Calculated properties

1. Cd6Se5Te in R3, #146, +2% uniaxial strain along [0001]: DFT (LDA) mean strain normal to the load axis -0.631 %
2. Co2NiAg in P3m1, +0.5% uniaxial strain along [0001]: DFT-PBEsol mean strain normal to the load axis -0.108 %
3. BeZnO2 in P3m1, -0.5% uniaxial strain along [1-100]: DFT-PBE mean strain normal to the load axis 0.143 %
4. TaW3S4Se4 in P3m1, #156, -1.5% uniaxial strain along [1-100]: PBE+D3(BJ) mean strain normal to the load axis 0.269 %
5. CoFe in R-3m, #166, -0.75% uniaxial strain along [0001]: DFT-PBEsol mean strain normal to the load axis 0.270 %
6. Pb3STe2 in I4/mmm, #139, -2.4% uniaxial strain along [001]: DFT-PBEsol mean strain normal to the load axis 0.158 %
7. InGaAsSb in R3m, #160, +1% uniaxial strain along [0001]: DFT-PBEsol mean strain normal to the load axis -0.264 %
8. rutile vanadium dioxide, -1.2% uniaxial strain along [001]: DFT-PBEsol mean strain normal to the load axis 0.336 %
9. 4H-strontium manganite in P63/mmc, #194, +2.4% uniaxial strain along [1-100]: DFT-PBEsol (remark: not the ground state) mean strain normal to the load axis -0.541 %
10. K2W3O9 in P-3m1, #164, -1% uniaxial strain along [11-20]: DFT-PBEsol mean strain normal to the load axis 0.287 %
11. chalcopyrite magnesium silicon nitride in I-42d, #122, -1.6% uniaxial strain along [001]: DFT-PBE mean strain normal to the load axis 0.609 %
12. TiSi3O8 in P-4m2, #115, +1% uniaxial strain along [001]: DFT (r2SCAN) mean strain normal to the load axis -0.426 %
13. Ti2CN in P3m1, #156, +1.2% uniaxial strain along [0001]: DFT-PBE mean strain normal to the load axis -0.253 %
14. InGa6Sb7 in R3m, #160, -2% uniaxial strain along [11-20]: DFT-PBE mean strain normal to the load axis 0.477 %
15. ordered Ga0.75Al0.25As in R3m, #160, +2% uniaxial strain along [1-100]: DFT-PBEsol mean strain normal to the load axis -0.456 %
16. TaNb4CrN6 in P3m1, #156, +0.8% uniaxial strain along [11-20]: DFT (r2SCAN) mean strain normal to the load axis -0.163 %
17. ordered In0.25Ga0.75Se in P3m1, #156, -2.4% uniaxial strain along [11-20]: PBE+D3(BJ) mean strain normal to the load axis 0.573 %
18. ordered CdS0.6Se0.4 in R3m, #160, +0.75% uniaxial strain along [0001]: DFT-PBEsol mean strain normal to the load axis -0.237 %
19. ordered In0.5Al0.5Sb in P3m1, #156, +2% uniaxial strain along [11-20]: DFT (r2SCAN) mean strain normal to the load axis -0.501 %
20. Ge in P43212, +0.75% uniaxial strain along [110]: DFT-PBE mean strain normal to the load axis -0.199 %
21. In2GaAlN4 in P3m1, +2.4% uniaxial strain along [0001]: DFT-PBEsol mean strain normal to the load axis -0.577 %
22. W3MoS4Se4 in P3m1, #156, +2.4% uniaxial strain along [1-100]: PBE+D3(BJ) mean strain normal to the load axis -0.397 %
23. ZrMn2 Laves phase, +1.5% uniaxial strain along [11-20]: DFT-PBEsol mean strain normal to the load axis -0.611 %
24. Zr3O in R32, #155, -2% uniaxial strain along [11-20]: DFT (LDA) mean strain normal to the load axis 0.702 %
25. ScInO3 in R32, #155, -0.8% uniaxial strain along [11-20]: DFT-PBEsol mean strain normal to the load axis 0.292 %
26. Fe2Se3O9 in P63/m, #176, -1.5% uniaxial strain along [0001]: DFT (r2SCAN) (remark: not the ground state) mean strain normal to the load axis 0.318 %
27. HfZr3O8 in I-42m, +1% uniaxial strain along [110]: DFT-PBEsol mean strain normal to the load axis -0.335 %
28. PbZnSSe in P3m1, -0.75% uniaxial strain along [1-100]: PBE+D3(BJ) mean strain normal to the load axis 0.207 %
29. Pb3ZrNb2O9 in P4mm, #99, -0.8% uniaxial strain along [001]: DFT-PBEsol mean strain normal to the load axis 0.218 %
30. Ta3B2Si in P-3m1, #164, +0.8% uniaxial strain along [0001]: DFT (LDA) mean strain normal to the load axis -0.278 %
31. CuPt-ordered GaAs0.5Sb0.5 in R3m, #160, -1.5% uniaxial strain along [0001]: DFT-PBEsol mean strain normal to the load axis 0.320 %
32. 18R-zinc sulfide, +1% uniaxial strain along [0001]: DFT-PBEsol mean strain normal to the load axis -0.241 %